First-principles data

crystal	space group	case	theory	remark	result
Ti3Pt3GeSi2	Imm2	neutral V(Ti) (site 2 of 2), supercell size: 36 atoms	r2SCAN	-	net spin magnetisation per cell 2 μ_B; largest local magnetic moment (spin contribution) 0.123 μ_B
HgZn5S3Te3	P3m1	Al(Zn) (site 1 of 5), sublattice concentration 1/15	LDA	doubtful	net spin magnetisation per cell 0.092 μ_B; largest local magnetic moment (spin contribution) 0.009 μ_B
zincblende indium monoantimonide	-	Ta(In), sublattice concentration 1/16	r²SCAN+D3(BJ)	-	net spin magnetisation per cell 2 μ_B; largest local magnetic moment (spin contribution) 1.214 μ_B
CrPd5Te	P4/mmm	neutral Te vacancy, 28-atom cell	HSEsol	not the ground state	net spin magnetisation per cell 15.26 μ_B; largest local magnetic moment (spin contribution) 3.629 μ_B
LiMnPO5	P-1	Ge(P), sublattice concentration 1/4	r²SCAN+rVV10	-	net spin magnetisation per cell 1 μ_B; largest local magnetic moment (spin contribution) 2.442 μ_B
ScHf2NbO8	I-4	neutral V(Hf) (4-fold site), supercell size: 24 atoms	BEEF-vdW	-	net spin magnetisation per cell 4 μ_B; largest local magnetic moment (spin contribution) 0.640 μ_B
MgCrGaS4	Imma	neutral Ga(Cr), supercell size: 28 atoms	PBEsol	-	net spin magnetisation per cell 9 μ_B; largest local magnetic moment (spin contribution) 2.718 μ_B
cubic hafnium vanadate	Pa-3	Ge(O) (next to 2 V), sublattice concentration 1/28	r²SCAN+D3(BJ)-ATM	-	net spin magnetisation per cell 2 μ_B
Cs2CaMnF6	Fm-3m	neutral F vacancy, 30-atom cell	r2SCAN	-	net spin magnetisation per cell 14 μ_B; largest local magnetic moment (spin contribution) 4.453 μ_B
CrPtPd6	P4/mmm	Au substituting for Pt, 1 in 4	rev-vdW-DF2	doubtful	net spin magnetisation per cell 8.69 μ_B
MgMn2P2O8F2	P1	neutral F vacancy (next to 2 Mn), 30-atom cell	r2SCAN	doubtful: the cell isn't fully relaxed	net spin magnetisation per cell 17 μ_B; largest local magnetic moment (spin contribution) 4.175 μ_B
Ga3Al5N7P	P3m1	Cd(Al) (site 1 of 5), sublattice concentration 1/15	r²SCAN+D3(BJ)-ATM	doubtful	net spin magnetisation per cell 0.120 μ_B; largest local magnetic moment (spin contribution) 0.026 μ_B
AgMnO2	C2/m	neutral V(O), supercell size: 36 atoms	r²SCAN+rVV10	not the ground state	net spin magnetisation per cell 36 μ_B; largest local magnetic moment (spin contribution) 3.513 μ_B
HgGeF6	R-3	O(F), sublattice concentration 1/24	PBEsol+D3	-	net spin magnetisation per cell 1 μ_B; largest local magnetic moment (spin contribution) 0.530 μ_B
LuVO4 (lutetium vanadate)	C2/c	Y(V), sublattice concentration 1/4	AK13	-	net spin magnetisation per cell 2.001 μ_B; largest local magnetic moment (spin contribution) 0.594 μ_B
Hg4Zn2Se3Te3	Pm	Bi substituting for Te (next to 4 Hg), 1 in 6	r2SCAN	doubtful: the moment doesn't fit the electron count, so bands are partly filled on this k-mesh	net spin magnetisation per cell 0.630 μ_B; largest local magnetic moment (spin contribution) 0.151 μ_B
Ga3N2P	R3	Mn substituting for Ga (next to 3 N and 1 P), 1 in 24	r²SCAN+rVV10	-	net spin magnetisation per cell 4 μ_B; largest local magnetic moment (spin contribution) 3.715 μ_B
Y2MnSnO6	R3	neutral H(i), supercell size: 40 atoms	PBEsol	-	net spin magnetisation per cell 19 μ_B; largest local magnetic moment (spin contribution) 4.141 μ_B
In3Ga3AlAs7	Cm	Fe substituting for Ga (site 2 of 3), 1 in 9	r2SCAN	-	net spin magnetisation per cell 5 μ_B; largest local magnetic moment (spin contribution) 3.601 μ_B
BiSAt	P21/m	Te(At), sublattice concentration 1/8	r²SCAN+D3(BJ)	-	net spin magnetisation per cell 1 μ_B; largest local magnetic moment (spin contribution) 0.316 μ_B
MgCdZn2Te4	P3m1	Bi(Te) (next to 4 Zn), sublattice concentration 1/16	r2SCAN	doubtful: the moment doesn't fit the electron count, so bands are partly filled on this k-mesh	net spin magnetisation per cell 0.778 μ_B; largest local magnetic moment (spin contribution) 0.181 μ_B
VTaO4	C2/m	neutral Ta vacancy, 36-atom cell	MS0	-	net spin magnetisation per cell 7 μ_B; largest local magnetic moment (spin contribution) 1.685 μ_B
PuI3	Cmcm	neutral Pu vacancy, 24-atom cell	BEEF-vdW	-	net spin magnetisation per cell 22.12 μ_B; largest local magnetic moment (spin contribution) 5.106 μ_B
In2Ga4Te3S3	-	Sb(Te) (next to 1 Ga and 2 In) in a sheet, with 16.7% antimony	r2SCAN	doubtful	net spin magnetisation per cell 0.333 μ_B; largest local magnetic moment (spin contribution) 0.047 μ_B
HfGeO4 (hafnium germanate)	I41/a	Mn(Hf), sublattice concentration 1/4	r²SCAN+rVV10	-	net spin magnetisation per cell 3 μ_B; largest local magnetic moment (spin contribution) 2.792 μ_B
CaWO4	I41/a	Rh substituting for W, 12.5% Rh	r2SCAN	-	net spin magnetisation per cell 1 μ_B; largest local magnetic moment (spin contribution) 0.377 μ_B
HgZn3S3Te	P3m1	P(Te), sublattice concentration 1/4	PBEsol	doubtful: the moment doesn't fit the electron count, so bands are partly filled on this k-mesh	net spin magnetisation per cell 0.556 μ_B; largest local magnetic moment (spin contribution) 0.082 μ_B
K2PtC6N6	P-31m	As(C), sublattice concentration 1/18	PBEsol+SOC	-	net spin magnetisation per cell 0.998 μ_B; largest local magnetic moment (spin contribution) 0.417 μ_B; largest single-atom μ_orb (magnitude) 0.036 μ_B
Cu2CrSe4	-	Al(Cu) in a sheet, sublattice concentration 1/8	HISS	-	net spin magnetisation per cell 2 μ_B; largest local magnetic moment (spin contribution) 2.558 μ_B
wolframite-type nickel(II) molybdate	-	Ir(Mo), sublattice concentration 1/4	SCAN+rVV10	not the ground state	net spin magnetisation per cell 7 μ_B; largest local magnetic moment (spin contribution) 1.585 μ_B
Mn3Sn2Se2	R-3m	Ge substituting for Sn (12-fold site), 1 in 8	HSE06	-	net spin magnetisation per cell 40.21 μ_B; largest local magnetic moment (spin contribution) 3.532 μ_B
HfSeH2	R-3m	neutral V(Hf), supercell size: 32 atoms	TASK	doubtful: the moment doesn't fit the electron count, so bands are partly filled on this k-mesh	net spin magnetisation per cell 0.872 μ_B; largest local magnetic moment (spin contribution) 0.425 μ_B